When the reaction [C6H6N]* + Ru(EtCp)(dmpd) → dmpd* + [C6H6N]Ru(EtCp) (Ru(EtCp)(dmpd) = (2,4-dimethylpentadienyl)(ethylcyclopentadienyl)ruthenium) at a full inhibitor layer of aniline (bound by aniline → C6H6N* + ½ H2; 5.4 per nm²), less one molecule per cell, on Cu(111) (clean surface) (A = 1.48 nm² per cell) is calculated with r2SCAN+rVV10 (remark: not checked against measurements; a surface atom is drawn up, over an unknown barrier), the overall energy change of reaction from isolated reactants to isolated products is 4.57 eV.

When the reaction Ru(tmm)(CO)3 → Ru(tmm)(CO)2* + CO* (Ru(tmm)(CO)3 = tricarbonyl(trimethylenemethane)ruthenium) at a full inhibitor layer of (dimethylamino)dimethyl(octyl)silane (bound by SiMe2(nOct)(NMe2) → SiC12H28N* + ½ H2; 1.9 per nm²) on Ru(0001) (clean surface) (10 Pa gas pressure, 1.57 nm² cell) is calculated with transition-state theory on rev-vdW-DF2//r2SCAN+rVV10 (remark: not checked against measurements; from a constrained structure, not a true saddle; the rate leaves out the wait in a deeper state, so may be far too fast; the top may be a constrained point on the way into the layer; with estimated vibrations), the Arrhenius Ea of the reaction from the adsorbed state at 250 °C is 0.61 eV, the log10 of the first-order rate constant for reaction of the adsorbed species, in s⁻¹, at 250 °C is 6.2, the log10 kr (reverse reaction, kr in s⁻¹) at 250 °C is -7.9 and the log10 of the reaction probability at 250 °C is -4.5.

We ran r2SCAN+rVV10 on Mo(CO)6 adsorbed on a full inhibitor layer of 3-hexyne (bound by hexyne → C6H9* + ½ H2; 2.8 per nm²) on bare TiN(100) (1.78 nm² cell) (remark: its electronic state is in doubt) and found that its minimum O(molecule)–Ti(surface) distance is 2.62 Å, its height of the precursor's Mo relative to the undisturbed layer's topmost non-H atom is 0.8 Å and its net Bader charge of the adsorbed molecule is -0.09 e.

We ran rev-vdW-DF2//r2SCAN+rVV10 on the reaction Mo(NMe2)3* + H2 → MoH(NMe2)2* + HNMe2 on amorphous TiO2 with 4.1 OH per nm², carrying the product of O-H* + Mo(NMe2)4 → O-Mo(NMe2)3* + HNMe2 (1.46 nm² cell) (remark: not checked against measurements; a lower path may exist; one patch of a glass that a learned potential made; the precursor's own reaction is doubtful) and found that its ETS − EIS, with the adsorbed state as initial state (IS) is 0.80 eV and its saddle-point energy relative to the isolated reactants is 0.74 eV.

We ran transition-state theory on rev-vdW-DF2//r2SCAN+rVV10 on the reaction Hf(NEtMe)4 → Hf(NEtMe)3* + NEtMe* (Hf(NEtMe)4 = tetrakis(ethylmethylamido)hafnium) on a-Al₂O₃ (F coverage: 7.2 nm⁻²) (10 Pa gas pressure, 2.22 nm² cell) (remark: this method missed its lab check on sticking probabilities; includes a rearrangement of the surface; one patch of a glass that a learned potential made; the slab has a lower form) and found that its Arrhenius Ea of the reaction from the adsorbed state at 250 °C is 0.82 eV and its log10 of the first-order rate constant for reaction of the adsorbed species, in s⁻¹, at 250 °C is 4.7.

When the reaction Ru(cymene)(chd) → Ru(cymene)* + chd (Ru(cymene)(chd) = (1,3-cyclohexadiene)(p-cymene)ruthenium) on a-Si₃N₄ surface bearing 4.3 NH₂ groups and 4.3 NH groups per nm² (10 Pa gas pressure, 1.16 nm² cell) is calculated with transition-state theory on rev-vdW-DF2//r2SCAN+rVV10 (remark: this method missed its lab check on sticking probabilities; a lower path may exist; its edge-sharing tetrahedra may be unusually reactive; one patch of a glass that a learned potential made; the slab has a lower form), the log10 of the first-order rate constant for reaction of the adsorbed species, in s⁻¹, at 250 °C is -15.3.

We ran optB88-vdW//r2SCAN+rVV10 on the reaction C11H26NSi* + H2O → C11H27NSi + OH* at a full inhibitor layer of (dimethylamino)dimethyl(octyl)silane (bound by SiMe2(nOct)(NMe2) → SiC11H26N* + CH3*; 1.3 per nm²) on W(110) (clean surface) (A = 1.48 nm² per cell) (remark: r2SCAN+rVV10 missed its lab check on layers' densities and losses; crowded by its periodic images; the products lie above the transition state) and found that its ETS − EIS, with the adsorbed state as initial state (IS) is 0.50 eV and its saddle-point energy relative to the isolated reactants is 0.29 eV.

We ran transition-state theory on rev-vdW-DF2//r2SCAN+rVV10 on MoO2Cl2 adsorbed on a full inhibitor layer of butylphosphonic acid (bound by BuPO3H2 → PC4H10O3* + H*; 2.8 per nm²) on wurtzite-structure (B4) CoO(0001) with 5.7 bridging OH per nm², standing in for the native oxide of cobalt (A = 1.40 nm² per cell) (remark: not checked against measurements; this method nearly closes the oxide's gap; with estimated vibrations) and found that its Arrhenius E_des for intact molecular desorption at 400 °C is 0.91 eV, its base-10 logarithm of the rate constant for desorption of the intact molecule in s⁻¹ at 250 °C is 10.2 and its base-10 logarithm of the rate constant for desorption of the intact molecule in s⁻¹ at 400 °C is 12.2.

We ran rev-vdW-DF2//r2SCAN+rVV10 on HfCl4 adsorbed on a full inhibitor layer of 3-hexyne (bound by hexyne + H* → C6H11*; 2.7 per nm²) on model native oxide of W: a-WO₃, 4.1 OH nm⁻² (A = 1.46 nm² per cell) (remark: not checked against measurements; one patch of a glass that a learned potential made) and found that its molecular E_ads, negative for exothermic adsorption is -0.34 eV.

We ran RPBE//r2SCAN+rVV10 on the reaction RuCp2 → Ru(C5H5)* + C5H5* (RuCp2 = bis(cyclopentadienyl)ruthenium) on Co(0001) (clean surface) (A = 0.84 nm² per cell) (remark: r2SCAN+rVV10 missed its lab check on barriers; a higher saddle may lie on the way; crowded by its periodic images; the adsorbed molecule has a nearly broken bond) and found that its ETS − EIS, with the adsorbed state as initial state (IS) is 0.75 eV.

We ran r2SCAN+rVV10 on MoCl5 adsorbed on a-HfO₂ (F coverage: 6.7 nm⁻²) (A = 1.19 nm² per cell) (remark: one patch of a glass that a learned potential made; the slab has a lower form) and found that its minimum Mo(molecule)–F(surface) distance is 2.06 Å, its minimum Cl(molecule)–Hf(surface) distance is 2.75 Å, its maximum relative elongation of the molecule's Mo–Cl bonds on adsorption is 8 % and its net Bader charge of the adsorbed molecule is -0.01 e.

When MoCl5 adsorbed on a full inhibitor layer of (dimethylamino)dimethyl(3,3,3-trifluoropropyl)silane (bound by SiMe2(C2H4CF3)(NMe2) → SiC7H15NF3* + ½ H2; 2.0 per nm²) on Mo(110) (clean surface) (10 Pa gas pressure, 1.54 nm² cell) is calculated with transition-state theory on rev-vdW-DF2//r2SCAN+rVV10 (remark: not checked against measurements; the adsorbed precursor is ionized, so this holds only at about one per cell; with estimated vibrations), the log10(equilibrium coverage) of the molecularly adsorbed species at 400 °C, as a fraction of sites and with reactions neglected is -1.4.

When the reaction Co(C5H5)* + H2 → CoH* + CpH on Cu2O(100) with 5.6 bridging OH per nm² (a model of copper's native oxide), carrying the product of O-H* + CoCp2 → O-Co(C5H5)* + CpH (1.43 nm² cell, gas at 10 Pa) is calculated with transition-state theory on optB88-vdW//r2SCAN+rVV10 (remark: not checked against measurements; a bond of the adsorbed molecule is much longer than in the gas; a spin crossing wasn't calculated; the precursor's own reaction is doubtful), the Arrhenius Ea of the reaction from the adsorbed state at 250 °C is 0.59 eV and the log10 of the first-order rate constant for reaction of the adsorbed species, in s⁻¹, at 250 °C is 7.0.

We ran RPBE//r2SCAN+rVV10 on the reaction Ru(EtCp)2 → Ru(EtCp)* + EtCp* (Ru(EtCp)2 = bis(ethylcyclopentadienyl)ruthenium) on Ta(110) (clean surface) (A = 1.23 nm² per cell) (remark: not checked against measurements) and found that its reaction energy from the separated reactants to the adsorbed products is -2.55 eV.

When bis(ethylcyclopentadienyl)ruthenium adsorbed on a full inhibitor layer of bis(dimethylamino)dimethylsilane (bound by SiMe2(NMe2)2 + H* → SiC4H12N* + C2H7N; 2.0 per nm²), less one molecule per cell, on Mo native oxide, modeled as a-MoO₃ with 4.1 OH/nm² (A = 1.46 nm² per cell) is calculated with optB88-vdW//r2SCAN+rVV10 (remark: not checked against measurements; one patch of a glass that a learned potential made; the adsorbed precursor is ionized, so this holds only at about one per cell), the molecular E_ads, negative for exothermic adsorption is -1.31 eV.

When the reaction C3H9Si* + HNMe2 → C5H15NSi + H* (HNMe2 = dimethylamine) at a full inhibitor layer of (dimethylamino)trimethylsilane (bound by SiMe3(NMe2) + H* → SiC3H9* + C2H7N; 0.7 per nm²) on methylated amorphous SiO₂ with 2.8 × 10¹⁴ Si-CH₃/cm² and 1.4 × 10¹⁴ OH/cm² (SiOCH model) (A = 1.45 nm² per cell) is calculated with r2SCAN+rVV10 (remark: this method missed its lab check on layers' densities and losses; a higher saddle may lie on the way; one patch of a glass that a learned potential made; the slab may have a lower form), the ETS − EIS, with the adsorbed state as initial state (IS) is 1.05 eV and the saddle-point energy relative to the isolated reactants is 0.71 eV.

When the reaction MoF6 → MoF5* + F* on Ir(111) (clean surface) (A = 1.02 nm² per cell) is calculated with RPBE//r2SCAN+rVV10 (remark: not checked against measurements; the product is barely a minimum), the reaction energy from the separated reactants to the adsorbed products is 1.20 eV.

When the reaction [C6H6N]* + HfCl4 → Cl* + [C6H6N]HfCl3 at a full inhibitor layer of aniline (bound by aniline + OH* → C6H6N* + H2O; 4.9 per nm²), less one molecule per cell, on hydroxylated wz-ZnO(0001) slab with a bridging OH surface density of 5.6 nm⁻² (A = 1.44 nm² per cell) is calculated with rev-vdW-DF2//r2SCAN+rVV10 (remark: not checked against measurements; the polar slab has an unscreened field), the overall energy change of reaction from isolated reactants to isolated products is 0.45 eV.

We ran r2SCAN+rVV10 on H2O adsorbed on a full inhibitor layer of acetic acid (bound by AcOH → C2H3O2* + H*; 3.2 per nm²) on bare (001) face of TiSi₂ in the C54 structure (Strukturbericht notation) (A = 1.57 nm² per cell) (remark: includes a rearrangement of the surface; the slab has a lower form) and found that its minimum O(molecule)–Ti(surface) distance is 2.25 Å, its minimum H(molecule)–O(surface) distance is 1.92 Å and its net Bader charge of the adsorbed molecule is -0.01 e.

When the reaction Mo(cht)(CO)3 → MoC10H8O3* (in which its C bonds to the surface's N; Mo(cht)(CO)3 = tricarbonyl(cycloheptatriene)molybdenum) on pristine cubic TaN(100), distorted (A = 1.54 nm² per cell) is calculated with RPBE//r2SCAN+rVV10 (remark: r2SCAN+rVV10 missed its lab check on barriers; a structure isn't fully relaxed; its electronic state is in doubt; the adsorbed molecule has a nearly broken bond; the ideal slab's distortion is peculiar to this cell), the ETS − EIS, with the adsorbed state as initial state (IS) is 1.60 eV.

We ran transition-state theory on rev-vdW-DF2//r2SCAN+rVV10 on tetrakis(dimethylamido)hafnium adsorbed on a full inhibitor layer of (dimethylamino)trimethylsilane (bound by SiMe3(NMe2) → SiC5H14N* + ½ H2; 2.0 per nm²), less one molecule per cell, on Rh(111) (clean surface) (A = 0.99 nm² per cell) (remark: not checked against measurements; its electronic state is in doubt; r2SCAN+rVV10's magnetism here may be an artefact; with estimated vibrations) and found that its Arrhenius E_des for intact molecular desorption at 250 °C is 0.90 eV, its base-10 logarithm of the rate constant for desorption of the intact molecule in s⁻¹ at 150 °C is 8.4, its base-10 logarithm of the rate constant for desorption of the intact molecule in s⁻¹ at 250 °C is 10.5 and its base-10 logarithm of the rate constant for desorption of the intact molecule in s⁻¹ at 350 °C is 11.8.

When H2 adsorbed on a-Ta₂O₅ (4.7 OH nm⁻²) bearing Ru(chd)(CO)₂* from Ru(chd)(CO)₃ → Ru(chd)(CO)₂* + CO (A = 1.27 nm² per cell) is calculated with transition-state theory on rev-vdW-DF2//r2SCAN+rVV10 (remark: not checked against measurements; one patch of a glass that a learned potential made; the precursor's own reaction is doubtful; the slab has a lower form), the base-10 logarithm of the rate constant for desorption of the intact molecule in s⁻¹ at 150 °C is 12.8, the base-10 logarithm of the rate constant for desorption of the intact molecule in s⁻¹ at 250 °C is 12.8, the base-10 logarithm of the rate constant for desorption of the intact molecule in s⁻¹ at 350 °C is 12.7 and the base-10 logarithm of the rate constant for desorption of the intact molecule in s⁻¹ at 450 °C is 12.7.

We ran transition-state theory on optB88-vdW//r2SCAN+rVV10 on the reaction RuH(PhEt)* + H2 → RuH2(PhEt·H)* on Si(100)-(2×1), with one H on each dimer atom, carrying the product of Ru(PhEt)(Et-chd) → Ru(PhEt)* + Et-chd (10 Pa gas pressure, 1.18 nm² cell) (remark: not checked against measurements; a lower path may exist; the path runs on past a lower product; the precursor's own reaction is doubtful; the product can fall back, so it assumes a further step that takes 1 s; with estimated vibrations) and found that its base-10 logarithm of the per-site net rate in s⁻¹ at 150 °C, assuming no competing reactions is -23.0, its base-10 logarithm of the per-site net rate in s⁻¹ at 250 °C, assuming no competing reactions is -20.4, its base-10 logarithm of the per-site net rate in s⁻¹ at 350 °C, assuming no competing reactions is -18.7 and its base-10 logarithm of the per-site net rate in s⁻¹ at 450 °C, assuming no competing reactions is -17.4.

When H2 adsorbed on AlN(0001), with NH2 on three in four of the top Al atoms and NH3 on the rest, carrying the product of N-H* + Ru(acac)2(CO)2 → N-Ru(acac)(CO)2* + Hacac (A = 1.00 nm² per cell) is calculated with ωB97M-V//r2SCAN+rVV10 (remark: not checked against measurements; the polar slab has an unscreened field; the precursor's own reaction is doubtful), the molecular E_ads, negative for exothermic adsorption is -0.10 eV.